Calculated properties

We ran DFT-HSE06 on a film, in (100) orientation, of chromium monoboride (around 9 angstroms thick, outermost chromium swapped out for molybdenum) and found that its calculated VBM–CBM gap is 0.0 eV.
When Rh2Pd (I4/mmm) is calculated with SOGGA, the calculated VBM–CBM gap is 0.0 eV.
When the (010) ordered PbS0.25Se0.75 surface (C2/m) (slab thickness = 6.4 Å) is calculated with DFT-r2SCAN, the calculated VBM–CBM gap is 0.2 eV.
When the (010) surface of Y3GeTe2 (C2/m) (19.0 Å film) is calculated with AM05, the calculated VBM–CBM gap is 0.0 eV.
When a film, in (101) orientation, of Sc3PdGa2 (approximately 9 Å thick, {310} in cubic notation) is calculated with vdW-DF-cx, the calculated VBM–CBM gap is 0.0 eV.
When the (110) PtAuGa2 surface (Pmc2_1) (slab thickness = 9.3 Å) is calculated with DFT-HSE06, the calculated VBM–CBM gap is 0.0 eV.
We ran DFT-HSE06 on Au8CuIn2 (Immm) and found that its calculated VBM–CBM gap is 0.0 eV.
We ran DFT-r2SCAN on BiGaO3 (Pmc2_1) and found that its calculated VBM–CBM gap is 3.0 eV.
When the (110) Pd4Cu surface (I4/mmm) (slab thickness = 3.9 Å) is calculated with DFT-r2SCAN, the calculated VBM–CBM gap is 0.0 eV.
We ran DFT-HSE06 on the (101) Ti5Te4 surface (I4/m) (slab thickness = 6.9 Å) and found that its calculated VBM–CBM gap is 0.0 eV.
When a (100) film of LaPtRhGe2 (about 8 Å thick (on the ordered crystal's own axes), with Ir for the outermost Pt) is calculated with DFT-HSE06, the calculated VBM–CBM gap is 0.0 eV.
We ran DFT-PBEsol on the (010) BaAuSbSe3 surface (P2_1/m) (slab thickness = 8.1 Å) and found that its calculated VBM–CBM gap is 1.0 eV.
We ran HISS on the (0001) La2Pd6P surface (R-3m) (slab thickness = 22.6 Å) and found that its calculated VBM–CBM gap is 0.0 eV.
We ran HISS on the (110) Ba5Mg surface (P4/mmm) (slab thickness = 9.2 Å) and found that its calculated VBM–CBM gap is 0.0 eV.
When the (110) ordered PbSn2S1.5Se1.5 surface (P2/m) (slab thickness = 10.8 Å) is calculated with DFT-HSE06, the calculated VBM–CBM gap is 0.7 eV.
We ran HISS on a (001) film of YMnGe (about 14 Å thick (on the ordered crystal's own axes), with La for the outermost Y) and found that its calculated VBM–CBM gap is 0.0 eV.
When BaMg5Au2 (Immm) is calculated with MVS, the calculated VBM–CBM gap is 0.0 eV.
When the (010) FeCo6Ga3 surface (P2_1/m) (slab thickness = 6.0 Å) is calculated with vdW-DF-cx, the calculated VBM–CBM gap is 0.0 eV.
We ran HSE03 on the (100) Cs2CaCl2I2 surface (I4/mmm) (slab thickness = 5.4 Å) and found that its calculated VBM–CBM gap is 4.8 eV.
We ran HISS on the (110) surface of RbUAuTe3 (Cmcm) (4.2 Å film) and found that its calculated VBM–CBM gap is 1.7 eV.
We ran DFT-HSE06 on the (101) TiNi2Si3 surface (I4/mmm) (slab thickness = 11.0 Å) and found that its calculated VBM–CBM gap is 0.0 eV.
When the (001) ScPdAg surface (Cmcm) (slab thickness = 10.7 Å) is calculated with vdW-DF-cx, the calculated VBM–CBM gap is 0.0 eV.
When Co3PtNi3 (P6_3/m) is calculated with HSEsol, the calculated VBM–CBM gap is 0.0 eV.
When the (10-11) Li2NbF6 surface (P-31m) (slab thickness = 12.5 Å) is calculated with SOGGA, the calculated VBM–CBM gap is 0.0 eV.